Calculated properties

| formula | case | theory | remark | thermodynamic energy threshold E_thr at 0 K [eV] |
|---|---|---|---|---|
| reaction SbCl3(NH3)(g) + e⁻ → SbCl2(NH3)⁺(g) + Cl(g) + 2e⁻ | - | PBE0-D3(BJ)//ωB97X-D3(BJ) | not checked against measurements | 9.95 |
| gas-phase electron-impact dissociative ionization Mo(PF3)5 + e⁻ → PF3⁺ + Mo(PF3)4 + 2e⁻ | - | PBE0-D3(BJ)//ωB97X-D3(BJ) | not checked against measurements | 12.93 |
| gas-phase dissociative ionization e⁻ + InMe2Et → InMeEt + CH3⁺ + 2 e⁻ | - | ωB97M-V//ωB97X-D3(BJ) | not checked against measurements | 12.45 |
| electron-impact dissociative attachment of HfF4(CO) gas forming HfF3(CO) and F⁻ | - | B2GP-PLYP-D3(BJ)//ωB97X-D3(BJ) | not checked against measurements | 3.26 |
| the gas-phase dissociative ionization e⁻ + Mo(iPr)F5 → MoF5⁺ + iPr + 2 e⁻ | - | r²SCAN-D4//ωB97X-D3(BJ) | not checked against measurements | 10.89 |
| reaction FeO(OH)(g) + e⁻ → Fe(OH)⁺(g) + O(g) + 2e⁻ | - | r²SCAN-D4//ωB97X-D3(BJ) | not checked against measurements; a ground state's spin is unsure | 12.63 |
| gas-phase dissociative ionization e⁻ + MoCp(CO)(NO) → MoCp(CO) + NO⁺ + 2 e⁻ | - | PBE0-D3(BJ)//ωB97X-D3(BJ) | not checked against measurements; a ground state's spin is unsure | 12.90 |
| gas-phase dissociative electron attachment e⁻ + SiMe3(OH) → SiMe2(OH) + CH3⁻ | - | CCSD(T)//ωB97X-D3(BJ) | not checked against measurements | 3.93 |
| gas-phase dissociative ionization e⁻ + Hguan → CH3CHNHC(N(CH3)2)NCH(CH3)2 + CH3⁺ + 2 e⁻ | parent molecule: N,N'-diisopropyl-N'',N''-dimethylguanidine | ωB97M-V//ωB97X-D3(BJ) | - | 13.24 |
| the gas-phase dissociative electron attachment e⁻ + TiCp2Cl2 → TiCpCl2⁻ + Cp | - | B2GP-PLYP-D3(BJ)//ωB97X-D3(BJ) | not checked against measurements | 1.53 |
| gas-phase dissociative electron attachment e⁻ + SnH3(OiPr) → SnH2(OiPr)⁻ + H | - | ωB97M-V//ωB97X-D3(BJ) | not checked against measurements | 0.91 |
| the gas-phase dissociative ionization e⁻ + RuH2F → RuHF + H⁺ + 2 e⁻ | - | r²SCAN-D4//ωB97X-D3(BJ) | not checked against measurements; a species has a lower, rearranged form; a ground state's spin is unsure | 16.07 |
| gas-phase dissociative attachment (e + GeCl3(NSi2H6) → NSi2H6⁻ + GeCl3) | - | r²SCAN-D4//ωB97X-D3(BJ) | not checked against measurements | 0.64 |
| GaF2⁻ + NH2 channel of dissociative attachment to GaF2(NH2) in the gas phase | - | r²SCAN-D4//ωB97X-D3(BJ) | not checked against measurements | 0.72 |
| gas-phase reaction e + BCl(NH3) → B(NH3) + Cl⁺ + 2e | - | ωB97M-V//ωB97X-D3(BJ) | not checked against measurements | 17.99 |
| gas-phase reaction e + ScHCl2 → ScCl2 + H⁺ + 2e | - | r²SCAN-D4//ωB97X-D3(BJ) | not checked against measurements | 16.58 |